Calculated properties

## Ta9Ir2S6 (P-62m)
r2SCAN results
interband ε2 (0.5 eV): 47
interband ε2 (0.75 eV): 38
interband ε2 (1 eV): 24
interband ε2 (1.25 eV): 20
interband ε2 (1.5 eV): 20
interband ε2 (2 eV): 21